Simulation summary

orthorhombic SnSi5 (tin silicide) (Imm2), -4.5% uniaxial strain along [001]
functional: LDA
calculated band gap E_g: 0.0 eV

BeAg2TiS4 (I-42m), -1% uniaxial strain along [100]
functional: TASK
remark: doubtful: the differences between the cells may be largely numerical noise or rounding
calculated band gap E_g: 1.5 eV

CdPb3Se3Te (R3m)
functional: r2SCAN
min. optical phonon freq. at Γ (imag. as negative): 35.34 cm⁻¹

monoclinic Zn2SnSe2S2 (C2)
functional: r2SCAN
cell volume per atom: 24 Å3/atom

cubic Mn-Pb compound Mn3Pb (Pm-3m)
functional: PBEsol+DMFT
remark: not the ground state
largest long-lived d-shell local moment in the paramagnetic state: 3.703 Bohr magnetons
maximum short-time (τ = 0) d-shell moment: 3.812 Bohr magnetons

tetragonal ZnPbP2 (zinc lead phosphide) (I-42d)
functional: GAM
C44: 45.56 GPa
Poisson's ratio ν_H in the Hill approximation: 0.224
longitudinal wave velocity of the polycrystalline aggregate: 4.213 km/s
polycrystalline transverse sound velocity: 2.513 km/s
elastic-constant Debye temperature T_D: 283.9 K

monoclinic Pb6S2SeTe3 (C2/m)
functional: r2SCAN
cell volume per atom: 31 Å3/atom

LiAgAl2Te2Se2 (C2)
functional: PET-OMat-S (machine-learned potential)
cell volume per atom: 27 Å3/atom

tetragonal Lu-Rh-Ni compound Lu3RhNi2 (P4/mmm)
functional: HSE06
min. optical phonon freq. at Γ (imag. as negative): 55.38 cm⁻¹

cubic Mg3HgS4 (magnesium mercury sulfide) (P-43m), at 4 GPa
functional: PBEsol
remark: without LO-TO splitting
highest Γ-point phonon frequency: 384 cm⁻¹

HfGaAl (Imma)
functional: PBEsol
min. optical phonon freq. at Γ (imag. as negative): 79.39 cm⁻¹
EPC constant λ: 0.138
electron MFP at 300 K: 12.84 nm

orthorhombic NaBeN (sodium beryllium nitride) (Cmce)
functional: PET-OMat-S (machine-learned potential)
VRH shear modulus G: 33.12 GPa
VRH-averaged elastic modulus E: 85.92 GPa
Poisson's ratio ν_H in the Hill approximation: 0.297
longitudinal wave velocity of the polycrystalline aggregate: 7.094 km/s
polycrystalline transverse sound velocity: 3.811 km/s
elastic-constant Debye temperature T_D: 566.8 K